Simulation summary

HSE gives Al on Hf's site next to Y on Zr's site in HfZrO4 (space group Pc) (polar orthorhombic phase, Hf and Zr in alternate (001) planes, charge -1, spin 1/2, about C1 symmetry, nucleus: Zr with 7 O at 2.00 to 2.31 Å, 3.2 Å from the atom with the most spin) (remark: this charge is never the stable one) a ⁹¹Zr quadrupole coupling constant CQ of 46.0 MHz, an electric field gradient asymmetry parameter of 0.52, an atomic spin population (Voronoi partitioning) of -0.003 electrons and an atomic d spin population ρd (PAW sphere) of -0.002 electrons. r²SCAN on HSE06 geometries predicts that Al on Si's site next to P on Si's site in ZrSiO4 (space group I41/amd) (charge +1, spin 1/2, about Cs symmetry, nucleus: Zr with 8 O at 2.07 to 2.30 Å, 2.23 Å from the atom with the most spin) has a ⁹¹Zr quadrupole coupling constant CQ of 14.2 MHz and an atomic spin population (Voronoi partitioning) of -0.011 electrons. PBEsol on HSE06 geometries gives Ga on Zr's site next to Nb on Zr's site in monoclinic ZrO2 (space group P21/c) (charge +1, spin 1/2, about C1 symmetry, nucleus: Zr with 7 O at 2.04 to 2.31 Å, 2.31 Å from the atom with the most spin) (remark: a lower, rearranged state exists) a ⁹¹Zr quadrupole coupling constant CQ of -23.9 MHz and an atomic spin population (Voronoi partitioning) of -0.010 electrons. HSE predicts that Zr replacing Hf next to S replacing O in monoclinic HfO₂ (charge -1, spin 1/2, on the O site with 3 Hf at a mean 2.08 Å, about C1 symmetry, nucleus: Zr with 6 O at 2.18 to 2.28 Å and 1 S at 2.40 Å, part of the defect and with the most spin) (remark: not checked against measurements) has a ⁹¹Zr quadrupole coupling constant CQ of 26.9 MHz and an electric field gradient asymmetry parameter of 0.78. r²SCAN on HSE06 geometries gives Zr on Al's site next to interstitial N in wurtzite AlN (space group P63mc) (charge -1, spin 1/2, about C1 symmetry, nucleus: Zr with 5 N at 2.04 to 2.13 Å, part of the defect, 2.04 Å from the atom with the most spin) (remark: this charge is never the stable one) a ⁹¹Zr quadrupole coupling constant CQ of -47.4 MHz and an atomic spin population (Voronoi partitioning) of -0.006 electrons. r²SCAN on HSE06 geometries gives Zr replacing Al next to F replacing O in α-Al₂O₃ (charge +1, spin 1/2, about C1 symmetry, nucleus: Zr with 5 O at 1.99 to 2.16 Å and 1 F at 2.12 Å, part of the defect and with the most spin) (remark: not checked against measurements) a ⁹¹Zr quadrupole coupling constant CQ of -42.4 MHz. DD-PBE0 on HSE06 geometries gives Zr replacing In next to Zn replacing In in c-In₂O₃ (charge +1, spin 1/2, on the In site with 6 O at a mean 2.19 Å and the In site with 6 O at a mean 2.19 Å, about C1 symmetry, nucleus: Zr with 6 O at 2.06 to 2.19 Å, part of the defect, 6.17 Å from the atom with the most spin) a ⁹¹Zr quadrupole coupling constant CQ of 32.8 MHz and an atomic spin population (Voronoi partitioning) of 0.000 electrons. PBEsol on HSE06 geometries predicts that Zr on Si's site next to Zr on Si's site in α-quartz SiO2 (space group P3221) (charge +1, spin 1/2, about C1 symmetry, nucleus: Zr with 4 O at 1.91 to 2.10 Å, part of the defect, 2.1 Å from the atom with the most spin) (remark: the sign means little, as η is near 1) has a ⁹¹Zr quadrupole coupling constant CQ of -23.9 MHz.